Simulation summary

When interstitial Li in Mg2SnTe4 (space group I-4) is calculated with r²SCAN+rVV10, the volume occupied by a single inserted Li atom is 25.2 Å3 and the ΔM$_{tot}$ of the cell on adding one Li atom is 0.00 μ_B.